{"formula": "Mg4IrAgGe2", "sg": "P-6m2", "xc": "optB88-vdW", "density of states within about 0.2 eV of the Fermi level [states/eV per atom]": 0.263}
{"formula": "ZnY3C", "sg": "Pm-3m", "xc": "LDA", "remark": "doubtful: the average over energy may be far from the value at the Fermi level itself, and can even change the other way", "density of states within about 0.2 eV of the Fermi level [states/eV per atom]": 1.368}